Simulation summary

Crystal & Case & Method & Remark & Result \\
\hline
amorphous In-Ga oxide (In:Ga = 1:1) & Ga atom (bonded to 5 O at 1.85 to 2.06 Å), defect-free, quenched sample 8 & HSE06 on r2SCAN geometries & such values missed their lab check; a learned potential made the glass & ⁷¹Ga C_Q 10.4 MHz \\
the reaction Al(CH2CHCH2)Cl2* → Al(CH2CHCH2)Cl* + Cl* on Al-terminated Ni2Al3(10-11) & - & harmonic transition-state theory on rev-vdW-DF2 & this method missed its lab check on barriers & log10(k$_f$/s⁻¹) at 200 °C 12.0; log10(k$_f$/s⁻¹) at 300 °C 12.1; log10(k$_f$/s⁻¹) at 400 °C 12.2; common logarithm of the rate constant of the back reaction in s⁻¹ per site, at 300 °C and unit coverages 8.4; log10 of the reaction probability per gas-surface collision at 300 °C 0.0 \\